[MACE-MPA-0 (machine-learned potential)] orthorhombic FeSO4 [Pnma], +3% uniaxial strain along [001]: strain energy per atom = 1.932 meV atom⁻¹, stress along the uniaxial loading direction (positive for tension) = 1.615 GPa
[GGA-PBE] Hf2CoPd3Si4 [C222]: cell volume per atom = 15.3 A^3/atom
[SevenNet-0 (machine-learned potential)] orthorhombic ordered Sn0.3Ge0.3Si0.4 [Imm2]: cell volume per atom = 25.3 A^3/atom
[DFT-LDA] GaSe, 2D slab: valence band maximum below the vacuum level = 5.79 eV